DFT results

F_Se defect in a free-standing 2H-MoSe2 monolayer
functional: HSE06
remark: such values missed their lab check
donor level (1+/0) above E_v: 0.89 eV
donor level (1+/0) below E_c: 1.09 eV
(+1/0) charge transition level relative to the vacuum level: -4.83 eV

a 6-atom Mo cluster on bare tetragonal W2N(001), of the β-Mo2N type, unreacted with the surface
functional: r2SCAN+rVV10
remark: this method missed its lab check; rests on an intact structure that is metastable against reacting with the surface; the slab's magnetism may be an artefact; the surface is metastable, as it has a lower form
energy of the heaped or upright form less the flat-lying form: 0.28 eV

substitutional Cu on one Si site 6.1 Å below the Si-terminated CoSi2(111) surface
functional: RPBE on rescaled rev-vdW-DF2 geometries
remark: the same calculation in rev-vdW-DF2 missed its lab check on pure metals; the thin clean slab is slightly more stable with its upper planes slid
substitutional formation energy E_form (Cu supplied by solid copper, Si removed to solid silicon): 1.21 eV

phosphosilicate glass with one P to eight Si (modelled as Si32P4O74), reaction P-O + HF → P-F + H-O of one molecule with one P-O bond, at one 1.59 Å bond picked for a low product, with the attacked P bonded to 4 O, and the leaving O to 2 P at an angle of 132° to the bond
functional: transition-state theory on r2SCAN+rVV10
remark: not checked against measurements; the glass is a bond-switching model; other bonds change too; may be several orders of magnitude too high; the highest of 2 saddles; the H passes by way of another atom; rough, as the saddle's unstable mode wasn't resolved; a higher saddle may lie on the way; no tunnelling or back reaction
log10(k/s⁻¹) at 25 °C, with the molecule already next to the bond: -15.3
log10 per-bond rate (s⁻¹, equilibrated with 1 bar of gas, 25 °C): -15.3